According to r²SCAN+rVV10, GaLa₃Te₂ [No. 70] has a 5d-projected electron count per La site in the occupied bands of 2.1, a barycentre of the filled part of the La 5d band referenced to the Fermi energy of -2.08 eV, a 4f-projected electron count per La site in the occupied bands of 0.1, a barycentre of the filled part of the La 4f band referenced to the Fermi energy of -1.67 eV, a 4s-projected electron count per Ga site in the occupied bands of 1.2 and a barycentre of the filled part of the Ga 4s band referenced to the Fermi energy of -5.30 eV.